Calculated properties

| Crystal | Space group | Case | Functional | Remark | Result |
|---|---|---|---|---|---|
| bare Ge(100), with buckled dimers (p(2×2)) | - | reaction SiH(NMe2)3 → SiH(NMe2)2* + NMe2* (dissociative adsorption), 1.28 nm² cell | r²SCAN+rVV10 | - | zero-point correction to the activation barrier (from the adsorbed state) -0.04 eV; zero-point correction to the transition-state energy (relative to the separated reactants) -0.01 eV; zero-point correction to the adsorption energy before reaction 0.04 eV; zero-point correction to the reaction energy (from the separated reactants to the product) -0.01 eV |
| rhombohedral LaAlO3 | R-3c | N on O's site next to a vacancy of Al, charge +2 | r²SCAN | such values missed their lab check | initial-state O 1s binding-energy shift from the perfect crystal (mean over 2 atoms 1.7 Å from the defect's centre) 4.11 eV; initial-state O 1s binding-energy shift from the perfect crystal (one atom 2.5 Å from the defect's centre) -0.42 eV; initial-state O 1s binding-energy shift from the perfect crystal (one atom 2.6 Å from the defect's centre) -0.48 eV; initial-state O 1s binding-energy shift from the perfect crystal (mean over 2 atoms 2.8 Å from the defect's centre) 0.49 eV; initial-state O 1s binding-energy shift from the perfect crystal (mean over 2 atoms 3.1 Å from the defect's centre) 0.56 eV; initial-state O 1s binding-energy shift from the perfect crystal (one atom 3.3 Å from the defect's centre) -0.42 eV |
| Fe_5/β-Si₃N₄(10-10), NH₂ density 4.5 nm⁻², NH density 4.5 nm⁻² | - | lowest form found, unreacted with the surface | GGA-PBEsol | the same calculation in r2SCAN+rVV10 missed its lab check; may include a change of the surface itself; rests on an intact structure that is metastable against reacting with the surface | binding energy per atom against isolated adatoms (positive if bound) 2.32 eV |
| dicobalt hexacarbonyl tert-butylacetylene adsorbed on chlorinated rutile TiO2(110), with 2.6 terminal Cl and 2.6 bridging Cl per nm² | - | coverage 0.44 per nm², intact | r²SCAN+rVV10 | not checked against measurements; depends on the slab's thickness | adsorption energy (negative if bound) -1.42 eV |
| HfO2 | Pca21 | F on O's site next to Sc on Hf's site, charge +1, spin 1/2, on the O site with 3 Hf at a mean 2.10 Å, about C1 symmetry, nucleus: O with 3 Hf at 2.06 to 2.14 Å, 2.67 Å from the atom with the most spin | r²SCAN on HSE06 geometries | a lower, rearranged state exists; the electron may be partly the host's own; in a test radical the isotropic part was over 25% off the all-electron value | isotropic ¹⁷O hyperfine coupling a -8.50 MHz; axial ¹⁷O hyperfine coupling b (A∥ = a + 2b) -9.86 MHz |
| gaseous Hf(allyl)(NMe2)3 | - | name: (allyl)tris(dimethylamido)hafnium | G0W0@ωB97X-D3(BJ)//ωB97X-D3(BJ) | not checked against measurements | binding energy of occupied level 7 (counted from the highest, with levels of like energy grouped) 11.6 eV; binding energy of occupied level 8 (counted from the highest, with levels of like energy grouped) 12.6 eV; binding energy of occupied level 9 (counted from the highest, with levels of like energy grouped) 12.9 eV; binding energy of occupied level 10 (counted from the highest, with levels of like energy grouped) 13.1 eV; binding energy of occupied level 11 (counted from the highest, with levels of like energy grouped) 13.4 eV; binding energy of occupied level 12 (counted from the highest, with levels of like energy grouped) 13.7 eV |
| WF₆* → WF₅* + F* on tetragonal WSi₂(112), Si-terminated, 4.8 CH₃ nm⁻² precoverage | - | 1.24 nm² cell | harmonic transition-state theory on rev-vdW-DF2 | this method missed its lab check on clean surfaces' barriers; the layer rearranges into a higher form than its reference, and a lower one may exist; DFT didn't follow the whole path; may be too fast, as any rise to the separated fragments isn't counted | log10 of the forward rate constant in s⁻¹ (200 °C) -6.1; log10 of the forward rate constant in s⁻¹ (300 °C) -2.9; log10 of the forward rate constant in s⁻¹ (400 °C) -0.6; log10 of the reaction probability per collision from the gas (300 °C, if the layer doesn't block it) -14.0 |
| transition state of the first step of aqueous silicon–nitrogen bond cleavage by OH⁻ in the silicon nitride model compound SiF₃–NHSiH₃ | - | 2 further explicit waters, etchant at 1 mol/L, associative path; at this point: Si-O forms and H transfer | ωB97M-V/SMD//B3LYP-D4 | - | Si-N Wiberg bond order (bond to the leaving group) 0.89; intrinsic atomic orbital charge on the central Si 2.04 e; intrinsic atomic orbital charge on the leaving N -1.24 e; Si-O Wiberg bond order (forming bond) 0.07 |
| bare AlN(10-10) surface | - | band of the torsion of CH3 bonded to N (mixed with the motion of the slab's own bonds; 5 modes per cell) at the reacting site after the step Hf(NMe2)4 → Hf(NMe2)3* + NMe2*, 0.9 nm² cell | rev-vdW-DF2 | not checked against measurements; the product may have lower forms; less sure, as it couples to atoms that were held | infrared intensity (per cell, field normal to the surface) 1.7 km/mol |
| amorphous indium gallium zinc oxide with an atomic ratio of In:Ga:Zn = 2:3:1 | - | O atom (bonded to 3 Ga at 1.87 to 1.98 Å), defect-free, quenched sample 5 | HSE06 on r²SCAN geometries | such values missed their lab check; a learned potential made the glass | quadrupole coupling C_Q of ¹⁷O 4.06 MHz |
| alpha-quartz GeO2 | P3121 | As migration by the interstitial mechanism, path: the lowest for long-range travel, charge -1 | HSE06 | a rival form or path lies close; not checked against measurements | lowest principal value of the saddle's elastic dipole less the ground state's orientation average (positive if it expands the crystal) -2.6 eV; middle principal value of the saddle's elastic dipole less the ground state's orientation average (positive if it expands the crystal) -0.6 eV; highest principal value of the saddle's elastic dipole less the ground state's orientation average (positive if it expands the crystal) 10.8 eV |
| amorphous indium gallium zinc oxide with an atomic ratio of In:Ga:Zn = 5:1:6 | - | O atom (bonded to 1 In and 2 Zn; to 1 In and 3 Zn without the defect; 2.69 Å from the defect) at an O vacancy holding one H (charge +1; as H on metal; the missing O was bonded to 2 In and 1 Ga; nearest metals Ga at 1.8 Å, In at 2.5 Å, In at 2.5 Å, Zn at 3.2 Å and In at 3.6 Å) | r²SCAN | such values missed their lab check; a learned potential made the glass | quadrupole coupling C_Q of ¹⁷O 4.55 MHz; field-gradient asymmetry η 0.88 |
| gaseous Zr(OH) | - | name: hydroxozirconium | binary-encounter-Bethe (BEB) theory on G0W0 levels//ωB97X-D3(BJ) | not checked against measurements | total electron-impact ionization cross section at 8 eV 1.39 Å²; total electron-impact ionization cross section at 10 eV 2.88 Å²; total electron-impact ionization cross section at 12 eV 4.01 Å²; total electron-impact ionization cross section at 15 eV 5.41 Å²; total electron-impact ionization cross section at 20 eV 7.04 Å²; total electron-impact ionization cross section at 30 eV 8.55 Å² |
| clean Cu(100) surface after uptake of 11.8 S atoms/nm² | - | reaction S(g) → S(surface), 1.01 nm² cell | r²SCAN+rVV10 | this method missed its lab check; a rebuilt layer, which a real surface needn't reach | mean reaction energy (from zero up to this coverage) -4.26 eV |
| thermal ALD of TiSi on Si-terminated TiSi(210) (axes b < c < a) from Ti(C6H6)2, then SiCl4, then H2 | - | doses: 10 Pa for 2 s then 100 Pa for 10 s then 100 Pa for 10 s, with 5 s purges | a mean-field microkinetic model on r²SCAN+rVV10//rev-vdW-DF2 (worse than guessing on published processes) | this model missed its lab check; the model has no sink for the precursor's carbon, so any that stays limits growth; some by-products' volatility is assumed; self-limited growth, with solid TiC favoured | net Si growth per cycle (400 °C) 0.53 atoms/nm²; net Ti growth per cycle (400 °C) 0.52 atoms/nm² |
| monoclinic HfO₂(010) slab contacted on both sides by TiN(001), with a surplus of 7.5 O atoms nm⁻² | - | Hf atom (bonded to 5 O at 2.03 to 2.27 Å and 1 N at 2.05 Å; bonded to the added N; 3.0 Å into the monoclinic HfO2(010) from the electrode's outer plane) at N on O's site (1.5 Å into the monoclinic HfO2(010) from the electrode's outer plane) in a stack | PBEsol ΔSCF on r²SCAN geometries | atoms' shifts narrowly missed their lab check; one small model of the interface; includes a wider rearrangement of the stack; the shift's zero is unsure by a few tenths of an eV; the frozen core made Hf's shifts 21% too large in test molecules | core-level Hf 4f binding-energy shift (relative to the mean line 3 to 5.5 Å from the metal in the monoclinic HfO2(010) without the defect) -0.38 eV; initial-state part of the Hf 4f shift (relative to the mean line 3 to 5.5 Å from the metal in the monoclinic HfO2(010) without the defect) -0.17 eV; final-state (screening) part of the Hf 4f shift (relative to the mean line 3 to 5.5 Å from the metal in the monoclinic HfO2(010) without the defect) -0.21 eV |
| Al(CH₃)₂* on Al/Rh-terminated RhAl(110) precovered with 9.9 Al*/nm² | - | 1.01 nm² cell | rev-vdW-DF2 | this method missed its lab check on clean surfaces | formation energy (against Al(s), CH4(g) and H2(g)) 0.25 eV; change in adsorption energy from the clean surface (positive if weaker) 0.38 eV |
| C | Fd-3m | S on C's site next to a vacancy of C, net spin 1 μB at charge -1 and 0 μB at charge -2 | HSE06 | such values missed their lab check | emission width at 0 K (electron capture at charge -1) 0.30 eV; emission width at 0 K (hole capture at charge -2) 0.30 eV |
| CC(CF₃)O(ads) → CF₃CO(ads) + C(ads) on Ir(100) | - | - | optB88-vdW//rev-vdW-DF2 | not checked against measurements | reaction energy (each species adsorbed separately) -0.82 eV |
| manganese diffusion along the CSL heterointerface of Rh(111) and β-phase Si₃N₄(0001) | - | matched at 25:3 surface cells, rotated by 30°, Si3N4 strained by 2% and 2% | r²SCAN | this method missed its lab check; an idealized interface | energy of the substitutional Mn above the most stable state of Mn there 0.00 eV; energy of the pair of substitutional Mn and a vacancy on Rh sites above the most stable state of Mn there 0.72 eV; energy of the Mn interstitial or interstitialcy above the most stable state of Mn there 0.46 eV |
| 3C-SiC | F-43m | B on C's site next to B on Si's site, 3C polytype, charge +1, spin 1/2, about Cs symmetry, nucleus: Si with 3 C at 1.87 to 1.90 Å and 1 B at 1.93 Å, 1.93 Å from the atom with the most spin | HSE06 | probably depends on the cell's size; the isotropic part lacks core polarization | principal ²⁹Si hyperfine value (smallest in size) 16.6 MHz; principal ²⁹Si hyperfine value (middle in size) 16.9 MHz; principal ²⁹Si hyperfine value (largest in size) 18.6 MHz |
| bare Mo(110) | - | band of the antisymmetric C-H stretch of CH3 bonded to three Mo (one mode per cell) at the reacting site before the step Me* → CH2* + H* (earlier: Me is adsorbed alone), 1.1 nm² cell | GGA-PBEsol | - | mean length of the stretching bonds 1.137 Å |
| acid hydrolysis of the Si–O bond in the SiO₂ cluster model Si(OH)₃-OSi(OH)₂F by aqueous H₃O⁺ | - | 3 further explicit waters, etchant at 1 mol/L, an alternative to the lowest path found, associative path | ωB97M-V/SMD//B3LYP-D4 | this method missed its lab check; probably too high, as the hydronium must stay beside the bond | Gibbs energy barrier at 25 °C (largest rise from the reactants or any minimum reached first) 105.9 kJ/mol |
| dicobalt silicide | Pnma | random substitution of cobalt by silicon, 12.0 per 100 lattice sites, or 18% of the Co sites, begun with parallel moments | r²SCAN on PBEsol geometries | any ferromagnetism of this host is weak, and may not be real; a cell changed shape, which a film might not allow; this functional tends to overestimate metals' moments | mean size of an atom's magnetic moment 0.25 μB; largest size of an atom's magnetic moment 1.08 μB |